We ran RPBE on Ni diffusion along the Σ9 (114)[1-10] symmetric tilt grain boundary in bcc W (remark: the same calculation in r2SCAN missed its lab check) and found that its migration barrier of the pair of substitutional Ni and a vacancy on W sites (along [1-10]) is 1.91 eV, its migration barrier of the pair of substitutional Ni and a vacancy on W sites (along [22-1]) is 2.72 eV and its migration barrier of the Ni interstitial or interstitialcy (along [1-10]) is 1.79 eV.